DFT results

NaLaSb (space group P4/nmm) by r2SCAN meta-GGA (remark: the magnetic order is undecided) -> maximum on-site magnetic moment 0.17 μ_B, J_s 0.00 T, magnitude of the spin polarisation of the Fermi-level density of states 0.0 %, lowest energy among non-FM spin configurations, referenced to FM -3 meV per magnetic atom
L21 Co2TaGa by DFT (PBE) -> maximum on-site magnetic moment 1.03 μ_B, J_s 0.44 T, magnitude of the spin polarisation of the Fermi-level density of states 98 %, lowest energy among non-FM spin configurations, referenced to FM 61 meV per magnetic atom
Na2CrO3 (space group Fddd) by r2SCAN meta-GGA -> maximum on-site magnetic moment 1.68 μ_B, J_s 0.00 T, lowest energy among non-FM spin configurations, referenced to FM -14 meV per magnetic atom
AgNiPt2O6 (space group Immm) by r²SCAN+U -> maximum on-site magnetic moment 1.75 μ_B, J_s 0.10 T, magnitude of the spin polarisation of the Fermi-level density of states 100 %, lowest energy among non-FM spin configurations, referenced to FM 1732 meV per magnetic atom